| Crystal | Space group | System | Functional | Mass-weighted atomic displacement between the relaxed +1 and 0 charge states [amu^½ Å] | Peak atomic displacement for the +1/0 charge-state pair [Å] |
|---|---|---|---|---|---|
| 4H-SiC | P6_3mc | complex of H at an interstitial site and Cl substituting for C, h configuration on the C sublattice, M(q = +1) = 1 μ_B, M(q = 0) = 0 μ_B, with the q = +1 state metastable | DFT-HSE06 | 0.95 | 0.13 |